Simulation summary

Compound  System  Method  Remark  Thermodynamic threshold energy at 0 K [eV]
the gas-phase dissociative electron attachment e⁻ + InMe2(SiMe3) → InMe(SiMe3)⁻ + CH3  -  B2GP-PLYP-D3(BJ)//ωB97X-D3(BJ)  not checked against measurements  1.29
the gas-phase dissociative ionization e⁻ + HfCl4(CO) → HfCl3(CO) + Cl⁺ + 2 e⁻  -  r²SCAN-D4//ωB97X-D3(BJ)  not checked against measurements  17.50
gas-phase dissociative ionization e⁻ + iPrCpH → iPrCp⁺ (rearranged) + H + 2 e⁻  parent molecule: 1-isopropylcyclopentadiene  PBE0-D3(BJ)//ωB97X-D3(BJ)  -  10.27
dissociative electron attachment to gas-phase MoS<sub>3</sub> yielding MoS<sub>2</sub>⁻ + S  -  CCSD(T)//ωB97X-D3(BJ)  not checked against measurements; a large triples correction  1.77
formation of the Fe(CO)⁺/F⁻ ion pair in electron collisions with free FeF(CO) molecules  -  r²SCAN-D4//ωB97X-D3(BJ)  not checked against measurements  9.52
dissociative electron attachment to gas-phase SnH(NH<sub>2</sub>) producing SnH⁻ and NH<sub>2</sub>  -  B2GP-PLYP-D3(BJ)//ωB97X-D3(BJ)  not checked against measurements  2.10
formation of the GeO⁺/F⁻ ion pair in electron collisions with free GeOF molecules  -  B2GP-PLYP-D3(BJ)//ωB97X-D3(BJ)  not checked against measurements  9.93
gas-phase DI channel e⁻ + HfH<sub>2</sub>F<sub>2</sub> → 2e⁻ + HfH<sub>2</sub>F⁺ + F  -  ωB97M-V//ωB97X-D3(BJ)  not checked against measurements  14.68
gas-phase ion-pair formation e⁻ + InMe(dmp) → InMe⁻ + dmp⁺ (rearranged) + e⁻  dmp: 3-dimethylaminopropyl  ωB97M-V//ωB97X-D3(BJ)  not checked against measurements  6.38
gas-phase dissociative electron attachment e⁻ + P(tBu)Cl2 → PCl2 + tBu⁻  -  PBE0-D3(BJ)//ωB97X-D3(BJ)  not checked against measurements  2.82
the gas-phase dissociative electron attachment e⁻ + SiFI → SiI + F⁻  -  ωB97M-V//ωB97X-D3(BJ)  not checked against measurements  2.88
gas-phase ion-pair formation e⁻ + TiPhCl3 → TiPhCl2⁺ (rearranged) + Cl⁻ + e⁻  -  r²SCAN-D4//ωB97X-D3(BJ)  not checked against measurements  8.11
the gas-phase ion-pair formation e⁻ + SiMe2(CF3) → SiMe(CF3)⁻ + CH3⁺ + e⁻  -  r²SCAN-D4//ωB97X-D3(BJ)  not checked against measurements  11.41
gas-phase ion-pair formation e⁻ + GeHMe → GeMe⁺ + H⁻ + e⁻  -  r²SCAN-D4//ωB97X-D3(BJ)  not checked against measurements  9.27
gas-phase dissociative ionization e⁻ + FeCp(SiH3)(CO) → Fe(SiH3)(CO) + Cp⁺ + 2 e⁻  -  ωB97M-V//ωB97X-D3(BJ)  not checked against measurements  11.44
gas-phase ion-pair formation e⁻ + ReO3Me → ReO2Me⁺ + O⁻ + e⁻  -  r²SCAN-D4//ωB97X-D3(BJ)  not checked against measurements  14.14
dissociative electron attachment to gas-phase C<sub>2</sub>F<sub>5</sub>CN producing C<sub>2</sub>F<sub>5</sub>⁻ and CN  parent molecule: pentafluoropropionitrile  CCSD(T)//ωB97X-D3(BJ)  not checked against measurements  2.82
dissociative electron attachment to gas-phase FeOBr yielding FeO⁻ + Br  -  r²SCAN-D4//ωB97X-D3(BJ)  not checked against measurements  2.10
gas-phase dissociative electron attachment e⁻ + IrH(chd) → Ir(chd) + H⁻  chd: 1,3-cyclohexadiene  r²SCAN-D4//ωB97X-D3(BJ)  not checked against measurements  3.04
gas-phase dissociative electron attachment e⁻ + Si(nPr)(OMe) → Si(OMe) + nPr⁻  -  PBE0-D3(BJ)//ωB97X-D3(BJ)  not checked against measurements  3.04
gas-phase dissociative electron attachment e⁻ + Mo(allyl)(CO) → Mo(CO)⁻ + allyl  -  PBE0-D3(BJ)//ωB97X-D3(BJ)  not checked against measurements; a ground state's spin is unsure  2.12
the gas-phase dissociative ionization e⁻ + ZnMe(tBu) → Zn(tBu) + CH3⁺ + 2 e⁻  -  r²SCAN-D4//ωB97X-D3(BJ)  not checked against measurements  12.86
gas-phase dissociative ionization e⁻ + InCl3(thf) → InCl3 + THF⁺ + 2 e⁻  thf: tetrahydrofuran  PBE0-D3(BJ)//ωB97X-D3(BJ)  not checked against measurements  10.16
free-electron attachment to vapor-phase InCl<sub>2</sub>(NH<sub>3</sub>) releasing one chlorine atom and leaving InCl(NH<sub>3</sub>)⁻ as a loosely bound adduct of its fragments  -  CCSD(T)//ωB97X-D3(BJ)  not checked against measurements  2.04